## α-cristobalite SiO2(101) surface with 4.9 single silanol groups per nm², band of the bend of OH bonded to Hf and Si (one mode per cell) at the reacting site before the step O-HfI3* + H2S → O-HfI2(SH)* + HI (earlier: HfI4 binds at O-H and loses I as HI), 1.6 nm² per periodic cell
PBEsol results
remark: not checked against measurements
infrared intensity (per cell, field normal to the surface): 75 km/mol

## otherwise H-terminated Si(110), band of the Si-Si stretch of SiH3 bonded to Si (mixed with the motion of the slab's own bonds; one mode per cell) at the reacting site after the step SiH3CH3(g) → SiH3* + CH3* (at two bonded surface atoms (bare Si and bare Si)), 1.3 nm² per periodic cell
PBEsol results
remark: not checked against measurements; the product may have lower forms; less sure, as it couples to atoms that were held; rough, from few k-points
infrared intensity (per cell, summed over both in-plane directions): 19 km/mol